ecandrewsite (ZnTiO3), ε_[0001] = +2.25%, uniaxial by DFT (r2SCAN) → a-axis lattice constant 5.047 angstrom, cell parameter along the c axis 14.19 angstrom, ρ_calc 5.134 g/cm^3, mean distance to the closest neighbouring atom 1.901 angstrom, minimum first-shell coordination distance d_min of Ti 1.869 angstrom, distance from Ti to its farthest first-shell neighbor 2.097 angstrom; vs lab value: unstrained ZnTiO3 (R-3): density 5.12 g/cm³ (298 K); unstrained ZnTiO3 (ilmenite, R-3): a = 5.079, c = 13.927 Å
L12 TiPt3 (Pm-3m, no. 221) by DFT (r2SCAN) → a-axis lattice constant 3.921 angstrom, ρ_calc 17.44 g/cm^3, mean distance to the closest neighbouring atom 2.772 angstrom, minimum first-shell coordination distance d_min of Pt 2.772 angstrom, distance from Pt to its farthest first-shell neighbor 2.772 angstrom; vs lab value: a = 3.898 Å (L1_2, 298 K)
NiCu2 (P-3m1, no. 164), ε_[11-20] = +0.75%, uniaxial by DFT (r2SCAN) → a-axis lattice constant 2.492 angstrom, cell parameter along the c axis 6.134 angstrom, ρ_calc 9.305 g/cm^3, mean distance to the closest neighbouring atom 2.488 angstrom, minimum first-shell coordination distance d_min of Ni 2.488 angstrom, distance from Ni to its farthest first-shell neighbor 2.511 angstrom
ScI3 (R-3), +3% biaxial strain in the (0001) plane by r2SCAN+D3(BJ) → a-axis lattice constant 7.405 angstrom, cell parameter along the c axis 20.30 angstrom, ρ_calc 4.398 g/cm^3, mean distance to the closest neighbouring atom 2.900 angstrom, minimum first-shell coordination distance d_min of I 2.900 angstrom, distance from I to its farthest first-shell neighbor 2.902 angstrom; vs lab value: unstrained ScI3 (BiI3 type, R-3): a = 7.149, c = 20.401 Å; unstrained ScI3 (R-3): density 4.65 g/cm³